Calculated properties

Compound & Space group & Method & Density of states N(E) averaged over approximately E$_{F}$ ± 0.4 eV [states/eV per atom] \\
\hline
TaTi7Si7Ge & Pm & DFT (PBEsol) & 0.594 \\